According to PBEsol, AlWN2 (space group P-3m1, trigonal) has an electronic density of states near the Fermi level (within about 0.2 eV) of 0.234 states/eV per atom, an average band velocity magnitude at E_F of 7.399 10⁵ m/s, a G_Hill of 214.0 GPa, a Hill-averaged Young's modulus of 527.2 GPa, an elastic stiffness constant C11 of 612.8 GPa and an elastic stiffness constant C12 of 178.2 GPa. At the PBE level, Na8InHg3Pb4 (space group P-6m2, hexagonal) (+3% biaxial strain in the (0001) plane) shows an electronic density of states near the Fermi level (within about 0.4 eV) of 0.339 states/eV per atom, an E_strained − E_unstrained of 9.778 meV/atom and a ⟨σ_∥⟩ (tension positive) of 1.549 GPa. According to MEAM (force field), Cu3Au-type Ni3Pt (+2.25% biaxial strain in the (001) plane, other dimensions held) has an E_strained − E_unstrained of 15.94 meV/atom and a ⟨σ_∥⟩ (tension positive) of 8.959 GPa. According to PBE, PtAg3 (space group Pm-3m) has a volume per atom of 17.1 Å3/atom. According to SevenNet-0 (machine-learned potential), CdHgSe2 (space group P3m1) has a G_Hill of 10.54 GPa, a Hill-averaged Young's modulus of 29.21 GPa, an elastic stiffness constant C11 of 57.71 GPa, an elastic stiffness constant C12 of 38.46 GPa, an elastic stiffness constant C13 of 32.24 GPa and an elastic stiffness constant C33 of 62.96 GPa. According to PET-OMat-S (machine-learned potential), suredaite (PbSnS3) has a volume per atom of 25.2 Å3/atom. At the PBEsol level, YScAlN3 (space group P3m1) (remark: doubtful: the gap is so narrow that the bands may be inverted) shows an average electron effective mass of 0.27 m_0. At the LDA+U level, VTaO4 (space group Cmc21, orthorhombic) (at 10 GPa) shows a largest on-site spin moment of 1.942 μB. According to r²SCAN, SnSiGeO6 (space group P1, triclinic) (-1.5% biaxial strain in the (001) plane) (remark: doubtful) has a directional harmonic mean hole mass ⟨1/m_h*⟩⁻¹ of 4.087 m_0. At the PBEsol level, MnCuTe2 (space group P-3m1, trigonal) (on the lattice of MnFeTe2) shows a net spin moment of 0.70 μB/atom. At the PBE level, Ge2Si3C5 (space group P3m1) shows a cell length a of 3.159 Å, a unit-cell edge length c of 12.94 Å, a ρ of 4.300 g/cc, a ⟨d_NN⟩ of 1.919 Å, a shortest Ge–neighbor distance in the first coordination shell of 1.951 Å and a d_max from Ge to its first coordination shell of 2.010 Å. At the PBE+D3(BJ) level, W2MoS3Se3 (space group Cm, monoclinic) (+1.5% biaxial strain in the (001) plane, other dimensions held) shows a ⟨d_NN⟩ of 2.457 Å, a shortest S–neighbor distance in the first coordination shell of 2.413 Å and a d_max from S to its first coordination shell of 2.429 Å.